Calculated properties

crystal & space group & case & theory & result & experimental value \\
\hline
Pt$_{3}$Rh$_{2}$Nd & Cmmm & - & DFT (PBEsol) & lattice constant a 5.239 Å; lattice constant b 9.204 Å; lattice constant c 4.325 Å; density 14.89 g/cm³; mean distance to the nearest neighbour 2.699 Å; mean distance from Nd to its 18 nearest neighbours 3.290 Å & - \\
trigonal Nb$_2$Ru & P-3m1, trigonal & external pressure of 6 GPa & r2SCAN meta-GGA & lattice constant a 4.490 Å; lattice constant c 5.484 Å; density 9.952 g/cm³; mean distance to the nearest neighbour 2.726 Å; shortest distance from Nb to its first shell of neighbours 2.719 Å; longest distance from Nb to its first shell of neighbours 2.765 Å & - \\
triclinic GaSe$_2$ & P-1, triclinic & - & r²SCAN+D3(BJ) & lattice constant a 3.852 Å; lattice constant c 7.830 Å; density 4.902 g/cm³; mean distance to the nearest neighbour 2.375 Å; mean distance from Ga to its 4 nearest neighbours 2.438 Å & - \\
YCdGa & P63mc & at 4 GPa & r2SCAN meta-GGA & lattice constant a 4.536 Å; lattice constant c 7.169 Å; density 7.046 g/cm³; mean distance to the nearest neighbour 2.786 Å; mean distance from the Cd site to its 3 nearest neighbours 2.682 Å & - \\
wurtzite AlP & P6$_3$mc, hexagonal & external pressure of 1 GPa & r2SCAN meta-GGA & lattice constant a 3.848 Å; lattice constant c 6.324 Å; density 2.374 g/cm³; mean distance to the nearest neighbour 2.359 Å; shortest distance from Al to its first shell of neighbours 2.359 Å; longest distance from Al to its first shell of neighbours 2.369 Å & AlP (zincblende, F-43m) at ambient pressure: density = 2.42 g/cm³ (298 K) \\
orthorhombic Ba$_3$Ti$_2$O$_7$ & Fmm2, orthorhombic & external pressure of 2.5 GPa & DFT (PBEsol) & lattice constant a 5.601 Å; lattice constant b 20.99 Å; lattice constant c 5.603 Å; density 6.250 g/cm³; mean distance to the nearest neighbour 2.131 Å; longest distance from Ba to its first shell of neighbours 2.842 Å & - \\
PbTi2SnO6 & Amm2 & +1.2% biaxial strain in the (001) plane & r2SCAN meta-GGA & lattice constant a 3.865 Å; lattice constant b 7.698 Å; density 6.426 g/cm³; mean distance to the nearest neighbour 1.970 Å; shortest distance from O to its first shell of neighbours 1.723 Å; longest distance from O to its first shell of neighbours 2.032 Å & - \\
4H-SnS$_2$ & P6$_3$mc, hexagonal & - & rVV10 & lattice constant a 3.740 Å; lattice constant c 11.72 Å; density 4.278 g/cm³; mean distance to the nearest neighbour 2.623 Å & a = 3.645 Å (4H); SnS2 (berndtite, P-3m1): density = 4.5 g/cm³ (synthetic) \\
hexagonal Ti$_4$SiC$_2$Sb & P-6m2, hexagonal & - & r2SCAN meta-GGA & lattice constant a 3.143 Å; lattice constant c 12.98 Å; density 5.463 g/cm³; mean distance to the nearest neighbour 2.299 Å & - \\
monoclinic Rb$_2$NaInI$_4$ & P2/m, monoclinic & ε$_{biax}$ = +0.75% in the (100) plane & r2SCAN meta-GGA & lattice constant a 8.602 Å; lattice constant b 5.023 Å; lattice constant c 8.778 Å; density 3.791 g/cm³; mean distance to the nearest neighbour 3.458 Å; shortest distance from Rb to its first shell of neighbours 3.609 Å & - \\
tetragonal Hf$_3$TiCN$_3$ & P4mm, tetragonal & - & r2SCAN meta-GGA & lattice constant a 3.185 Å; lattice constant c 8.984 Å; density 11.61 g/cm³; mean distance to the nearest neighbour 2.183 Å & - \\
rhombohedral LaBN$_2$ & R-3m, rhombohedral & - & r2SCAN meta-GGA & lattice constant a 3.931 Å; lattice constant c 15.03 Å; density 4.403 g/cm³; mean distance to the nearest neighbour 1.641 Å; shortest distance from B to its first shell of neighbours 1.338 Å; longest distance from B to its first shell of neighbours 1.338 Å & - \\
monoclinic MgZnHgO$_3$ & P2/m, monoclinic & [001] axis strained uniaxially by +1% & r2SCAN meta-GGA & lattice constant a 5.399 Å; lattice constant b 3.118 Å; lattice constant c 8.757 Å; density 7.877 g/cm³; mean distance to the nearest neighbour 2.047 Å; mean transverse strain -0.549 % & - \\
rhombohedral ordered In$_{0.6}$Ga$_{0.4}$P$_{0.8}$Sb$_{0.2}$ & R3m, rhombohedral & ε$_{biax}$ = -0.8% in the (0001) plane & r2SCAN meta-GGA & lattice constant a 4.098 Å; lattice constant c 51.39 Å; density 4.862 g/cm³; mean distance to the nearest neighbour 2.476 Å; shortest distance from Ga to its first shell of neighbours 2.369 Å; longest distance from Ga to its first shell of neighbours 2.467 Å & - \\
tetragonal CaNi$_4$AsP$_2$ & P4/mmm, tetragonal & - & r2SCAN meta-GGA & lattice constant a 3.895 Å; lattice constant c 7.268 Å; density 6.199 g/cm³; mean distance to the nearest neighbour 2.353 Å & - \\
orthorhombic TiNbRu$_3$Ga & Amm2, orthorhombic & [001] axis strained uniaxially by -1.5% & r2SCAN meta-GGA & lattice constant a 3.129 Å; lattice constant b 4.338 Å; lattice constant c 12.80 Å; density 9.820 g/cm³; mean distance to the nearest neighbour 2.621 Å; shortest distance from Nb to its first shell of neighbours 2.618 Å & - \\
Fe2PtPd & P4/mmm & - & r2SCAN meta-GGA & lattice constant a 3.857 Å; lattice constant c 3.710 Å; density 12.43 g/cm³; mean distance to the nearest neighbour 2.676 Å; shortest distance from Fe to its first shell of neighbours 2.676 Å; longest distance from Fe to its first shell of neighbours 2.727 Å & - \\
cubic Cu$_5$Sn & F-43m, cubic & - & r2SCAN meta-GGA & lattice constant a 6.847 Å; density 9.030 g/cm³; mean distance to the nearest neighbour 2.553 Å & - \\
MnCoS2 & P-4m2 & - & r²SCAN+rVV10 & lattice constant a 3.565 Å; lattice constant c 5.033 Å; density 4.620 g/cm³; mean distance to the nearest neighbour 2.162 Å & - \\
orthorhombic Al$_2$NP & Pmn2$_1$, orthorhombic & ε$_{biax}$ = +2% in the (001) plane & r2SCAN meta-GGA & lattice constant a 3.493 Å; lattice constant b 6.294 Å; lattice constant c 5.472 Å; density 2.732 g/cm³; mean distance to the nearest neighbour 2.035 Å; shortest distance from N to its first shell of neighbours 1.936 Å & - \\
triclinic ZnInAlSeTe$_3$ & P1, triclinic & - & HSE06 hybrid DFT & lattice constant a 5.972 Å; lattice constant b 5.968 Å; lattice constant c 7.358 Å; density 5.127 g/cm³; mean distance to the nearest neighbour 2.555 Å & - \\
Sn2GeSe6 & R-3 & - & r²SCAN+D3(BJ) & lattice constant a 6.499 Å; lattice constant c 18.55 Å; density 5.755 g/cm³; mean distance to the nearest neighbour 2.605 Å & - \\
rhombohedral MgPbSSe & R3m, rhombohedral & - & DFT (PBEsol) & lattice constant a 3.984 Å; lattice constant c 19.99 Å; density 6.210 g/cm³; mean distance to the nearest neighbour 2.760 Å & - \\
trigonal AlB$_2$P$_3$ & P3m1, trigonal & - & DFT (PBEsol) & lattice constant a 3.362 Å; lattice constant c 17.38 Å; density 2.763 g/cm³; mean distance to the nearest neighbour 2.031 Å; shortest distance from B to its first shell of neighbours 1.967 Å; longest distance from B to its first shell of neighbours 2.042 Å & - \\